Calculated properties

Compound  Space group  Case  Method  Result
MgS3Ti  P1  -  r2SCAN  maximum distance from Mg to its first-shell neighbors 2.649 Å
Ge2MgN4Sn  Cm  at 5 gigapascals  r2SCAN  maximum distance from Mg to its first-shell neighbors 2.113 Å; volumetric strain -4.131 %
CuMgZn  Imma  biaxial ε_∥ = +0.8%, (001) plane  PBEsol  maximum distance from Mg to its first-shell neighbors 3.110 Å; ε_zz (z normal to the (001) plane) -0.599 %
inverse spinel MgGa2O4  Imma  +2.25% uniaxial strain along [001]  PBEsol  maximum distance from Mg to its first-shell neighbors 2.092 Å; ⟨ε_⊥⟩ -0.752 %
Mg3B2O6  Pnnm  -0.75% biaxial strain in the (010) plane  PBEsol  maximum distance from Mg to its first-shell neighbors 2.136 Å; ε_zz (z normal to the (010) plane) 0.444 %
CdMgO3Sn  Pmm2  -  r2SCAN  maximum distance from Mg to its first-shell neighbors 1.994 Å
MgO2Sn  P21/m  -0.5% uniaxial strain parallel to [010]  PBEsol  maximum distance from Mg to its first-shell neighbors 2.023 Å; ⟨ε_⊥⟩ 0.102 %
Cd3Mg3O8Zn2  Pmm2  biaxial ε_∥ = -1.5%, (001) plane  r2SCAN  maximum distance from Mg to its first-shell neighbors 2.258 Å; ε_zz (z normal to the (001) plane) 1.280 %
MgPb  Pmma  biaxial ε_∥ = +3%, (001) plane  PBEsol  maximum distance from Mg to its first-shell neighbors 3.788 Å; ε_zz (z normal to the (001) plane) -3.712 %
CdMgSe4Sn2  Cmmm  +0.8% uniaxial strain parallel to [001]  PBE  maximum distance from Mg to its first-shell neighbors 2.895 Å; ⟨ε_⊥⟩ -0.255 %
perovskite GeMgO3  Pnma  biaxial ε_∥ = -0.5%, (001) plane  PBEsol  maximum distance from Mg to its first-shell neighbors 2.094 Å; ε_zz (z normal to the (001) plane) 0.342 %
HgMgTe10  C2/m  at 4 gigapascals  PBEsol  maximum distance from Mg to its first-shell neighbors 2.889 Å; volumetric strain -10.64 %
Mg4Zn3O7  Cm  -3% uniaxial strain along [001]  PBEsol  maximum distance from Mg to its first-shell neighbors 2.112 Å; ⟨ε_⊥⟩ 0.729 %
Ag2Co2MgMn  P21/m  -0.75% uniaxial strain parallel to [001]  PBEsol  maximum distance from Mg to its first-shell neighbors 2.757 Å; ⟨ε_⊥⟩ 0.246 %
CoMgO2  Pmmm  biaxial ε_∥ = -2%, (100) plane  LDA  maximum distance from Mg to its first-shell neighbors 2.054 Å; ε_zz (z normal to the (100) plane) 1.667 %
MgHg2ZnO4  Pmmm  at 16 GPa  r2SCAN  maximum distance from Mg to its first-shell neighbors 2.246 Å; volumetric strain -8.326 %